Simulation summary

formula  system  functional  distance between the Sc and C atoms of the reacting bond in the first reactant [Å]  Mayer bond order of the reacting Sc-C bond in the first reactant  Hirshfeld charge q_Sc in reactant 1 [e]  d(H–N) of the reacting bond in the second reactant [Å]  H–N Mayer bond order in the second reactant (reacting bond)
gas-phase protolysis Sc(Me-amd)Cp2 + N2H4 → Sc(Me-amd)(NH2NH)Cp + CpH  Me-amd: N,N'-dimethylacetamidinate  ωB97X-D3(BJ)  2.47  1.74  0.42  1.02  0.99